* BaAuAl2Ge [I4mm]: OFR2 density of states N(E) averaged over approximately E_F ± 0.2 eV 0.296 states/eV per atom
* SiSe2 [Ibam, No. 72]: TASK computed E_g^dir 3.488 eV
* HfNbMo3 [R3m, No. 160]: DFT (r2SCAN) ab-plane electron-phonon resistivity at room temperature 11.15 uOhm cm, c-axis resistivity due to electron-phonon scattering at room temperature 12.35 uOhm cm, electron-phonon mass enhancement parameter λ 0.343, mean free path l_e of conduction electrons at room temperature 9.183 nm
* SrHg2Mg2 [I4/mmm, No. 139]: DFT (PBEsol) volume 25.8 Å³/atom
* Ti3Mg2 [R-3m, No. 166], under biaxial strain of -1.6% in the (0001) plane: LDA+SOC net spin moment 0.34 μ_B/atom
* Hf4Cr [I4/m, No. 87]: PBEsol+DMFT largest long-lived d-shell local moment in the paramagnetic state 0.551 μB, largest instantaneous d-shell magnetic moment 1.946 μB, quasiparticle mass enhancement 1.163
* ThTeF2 [Pmmn, No. 59], uniaxial strain ∥ [001]: -2.4%, transverse dimensions constant: Hartree-Fock strain energy E_s 5.503 meV atom⁻¹, axial stress under uniaxial loading (tensile positive) -3.628 GPa
* InAl3N2As2 [P3m1, No. 156]: PBE0 computed E_g 0.44 eV